Computed values

- YScO2 (R-3m): DFT (r2SCAN) E_f -3.16 eV/atom